Computed values

Task: estimate the HISS result for a neutral N interstitial in Y2Pt8P in Cm (33-atom cell).
Answer: density of states within about 0.4 eV of the Fermi level 0.319 states/eV per atom